Calculated properties

Formula & Case & Functional & Remark & Ga–Te separation, Ga with coordination 6 [angstrom] & Ga–Se separation, Ga with coordination 6 [angstrom] & In–Se separation, In with coordination 4 [angstrom] & In–Te separation, In with coordination 4 [angstrom] \\
\hline
an α-In2Se3-type monolayer of GaInSeTe2 (Te-Ga-Se-In-Te from the bottom) & the polar form is the one with its fourfold metal below, in the reversed form with its fourfold metal above, on the polar form's lattice & r²SCAN+rVV10 & not checked against measurements; the reversed form is unstable & 2.75 & 2.85 & 2.52 & 2.80 \\